With HISS, we obtain for a C dangling bond (backed by three Si) with added H near the interface of SiO2 on the polar faces of 4H-SiC (model 4) (0.9 Å into the 4H-SiC from interface 2, the C face, (000-1), of 4H-SiC against SiO2) (remark: one site in one model; shallow levels aren't counted; a lower structure may be missing) a lowest-energy charge state throughout the 4H-SiC gap of 0.00 e.